DFT results

Calculations on Ti3LaSi4 (No. 6) (-1.2% (010) biaxial strain) with LDA yield a calculated band gap of 0.00 eV. With PBEsol, we obtain for TiMo2SnSe8 (C2/m) a cell volume per atom of 22.3 A^3/atom.